Computed values

Within DFT (r2SCAN), wurtzite Al₀.₆₇Sc₀.₃₃N with substitutional Zn (8.33% of cations) and substitutional O (8.33% of anions) (stress-free, single Al₂₈Sc₁₆Zn₄N₄₄O₄ special quasirandom structure, collective polarization reversal through the hexagonal-BN-like intermediate) is found to have a P_sp (half the switching charge along c) of 102.0 μC/cm².